Simulation summary

When Au4BaGe3 (P4/mmm, No. 123) is calculated with r2SCAN meta-GGA, the reflectance (450 nm) is 55 %, the reflectance (550 nm) is 52 %, the reflectance (633 nm) is 55 % and the reflectance (650 nm) is 55 %.
We ran r2SCAN meta-GGA on Y2BaSi6 (P6/mmm, No. 191) and found that its reflectance (450 nm) is 59 %, its reflectance (550 nm) is 67 %, its reflectance (633 nm) is 72 % and its reflectance (650 nm) is 73 %.
When Ni3FeTi8 (P4/mmm, No. 123) is calculated with r2SCAN meta-GGA, the reflectance (450 nm) is 52 %, the reflectance (550 nm) is 59 %, the reflectance (633 nm) is 58 % and the reflectance (650 nm) is 58 %.
When La8Ge3SbTe4 (R-3m) is calculated with r2SCAN+rVV10, the reflectance (450 nm) is 34 %, the reflectance (550 nm) is 33 %, the reflectance (633 nm) is 31 % and the reflectance (650 nm) is 31 %.
We ran r2SCAN meta-GGA on IrNb2Ti (Ama2, No. 40) and found that its reflectance (450 nm) is 63 %, its reflectance (550 nm) is 65 %, its reflectance (633 nm) is 66 % and its reflectance (650 nm) is 66 %.
We ran r2SCAN meta-GGA on GaNi5Si (P4/mmm, No. 123) and found that its reflectance (450 nm) is 53 %, its reflectance (550 nm) is 62 %, its reflectance (633 nm) is 68 % and its reflectance (650 nm) is 69 %.
When YbPo (Fm-3m, No. 225) is calculated with r2SCAN+rVV10, the reflectance (450 nm) is 28 %, the reflectance (550 nm) is 22 %, the reflectance (633 nm) is 21 % and the reflectance (650 nm) is 21 %.
When Ga6PtPdBa2 (R-3m, No. 166) is calculated with r2SCAN meta-GGA, the reflectance (450 nm) is 61 %, the reflectance (550 nm) is 60 %, the reflectance (633 nm) is 62 % and the reflectance (650 nm) is 61 %.
We ran r2SCAN meta-GGA on TaTiCa2N4 (P2/m, No. 10) and found that its reflectance (450 nm) is 31 %, its reflectance (550 nm) is 27 %, its reflectance (633 nm) is 18 % and its reflectance (650 nm) is 16 %.
When Sc2Hf2Zr5 (C2/m) is calculated with r2SCAN meta-GGA, the reflectance (450 nm) is 49 %, the reflectance (550 nm) is 53 %, the reflectance (633 nm) is 59 % and the reflectance (650 nm) is 60 %.
When WNbSi4 (C2/m, No. 12) is calculated with r2SCAN meta-GGA, the reflectance (450 nm) is 49 %, the reflectance (550 nm) is 51 %, the reflectance (633 nm) is 43 % and the reflectance (650 nm) is 43 %.
When SnIn2Ba2 (C2/m, No. 12) is calculated with r2SCAN meta-GGA, the reflectance (450 nm) is 46 %, the reflectance (550 nm) is 44 %, the reflectance (633 nm) is 46 % and the reflectance (650 nm) is 46 %.
When ZrPt2Ge (Cmcm, No. 63) is calculated with r2SCAN meta-GGA, the reflectance (450 nm) is 50 %, the reflectance (550 nm) is 54 %, the reflectance (633 nm) is 52 % and the reflectance (650 nm) is 52 %.
When Sc3SiSe2 (Immm) is calculated with r2SCAN meta-GGA, the reflectance (450 nm) is 37 %, the reflectance (550 nm) is 37 %, the reflectance (633 nm) is 39 % and the reflectance (650 nm) is 39 %.
We ran r2SCAN meta-GGA on MoTa2Ti4 (P-1, No. 2) and found that its reflectance (450 nm) is 49 %, its reflectance (550 nm) is 54 %, its reflectance (633 nm) is 57 % and its reflectance (650 nm) is 58 %.
When Pd6Ba3Sb2As (P-3m1, No. 164) is calculated with r2SCAN+rVV10, the reflectance (450 nm) is 36 %, the reflectance (550 nm) is 38 %, the reflectance (633 nm) is 44 % and the reflectance (650 nm) is 45 %.